Computed values

triclinic CuNpO2(TeO3)2 [P-1, no. 2]; r2SCAN+U+rVV10; 5s orbital population per Te atom (occupied states) 1.4; barycentre of the filled part of the Te 5s band referenced to the valence band edge E_v -7.94 eV; 5p orbital population per Te atom (occupied states) 1.8; barycentre of the filled part of the Te 5p band referenced to the valence band edge E_v -4.27 eV; 2p orbital population per O atom (occupied states) 4.8; barycentre of the filled part of the O 2p band referenced to the valence band edge E_v -2.76 eV
monoclinic La2RuZn2 [C2/m, no. 12]; DFT-r2SCAN; volume 24 Å³ per atom
Ta4GeC2Sb [P-6m2]; DFT-r2SCAN; spectral width of the hyperbolic regime 0.00 eV; ⟨ε_2^inter⟩ (800–2500 nm) 31
V2Ni8B [Immm]; DFT-r2SCAN; volume 11 Å³ per atom